Computed values

## hydroxylated (101) face of α-cristobalite SiO2 with 4.9 OH nm⁻² present as single silanols, band of the Si-O stretch of OH bonded to Si (mixed with the bend of OH bonded to Si; motion of the slab's own bonds; 5 modes per cell) at the reacting site before the step O-H* + Hf(OEt)4 → O-Hf(OEt)3* + EtOH, 1.6 nm² cell
rev-vdW-DF2 results
remark: not checked against measurements
IR intensity per cell with the field normal to the surface: 320 km/mol

## (2×1) Si(001) with H termination everywhere else, band of the bend of SiH bonded to Ge and two Si (2 modes per cell) at the reacting site after the step SiH4(g) → SiH3* + H* (at the two atoms of one dimer (bare Si and bare Ge)), 2.4 nm² cell
r2SCAN+rVV10 results
remark: not checked against measurements; the product may have lower forms
IR intensity per cell with the field normal to the surface: 0.6 km/mol